Simulation summary

gallium(III) nitride, antisite Ga on the N sublattice, charge +1, spin 3/2, about C3v symmetry, nucleus: Ga with 4 N at 1.92 to 1.95 Å, 4.99 Å from the atom with the most spin, mean of 6 alike by PBEsol on HSE06 geometries (remark: the isotropic part lacks core polarization) -> ⁶⁹Ga isotropic hyperfine coupling 14.4 MHz, Ga-69 dipolar hyperfine constant A_dip (A∥ = A_iso + 2A_dip) 1.37 MHz
β-Ga2O3 in C2/m, vacancy of Ga, charge -1, spin 1, on the Ga site with 4 O at a mean 1.84 Å, about C2h symmetry, nucleus: Ga with 6 O at 1.97 to 2.03 Å, part of the defect, 3.72 Å from the atom with the most spin by DFT-HSE06 (remark: the isotropic part lacks core polarization) -> ⁶⁹Ga isotropic hyperfine coupling -1.82 MHz, Ga-69 dipolar hyperfine constant A_dip (A∥ = A_iso + 2A_dip) 0.38 MHz